Calculations on the (22-1) monoclinic KHoW2O8 surface (O termination above KWO) with r2SCAN meta-GGA yield a surface energy of 0.74 J/m2.
Calculations on the (0001) MnPdTeO6 surface (#163) (a half-occupied layer of Mn termination above 3 O) with r²SCAN+U yield a surface energy of 0.76 J/m2.
With r2SCAN meta-GGA, we obtain for the (100) rock-salt HgSe surface (#225) (HgSe termination above HgSe) a surface energy of 0.27 J/m2.
Calculations on the (01-11) Rb3Er(PO4)2 surface (#164) (a half-occupied layer of Rb termination above O) with r2SCAN meta-GGA yield a surface energy of 0.55 J/m2.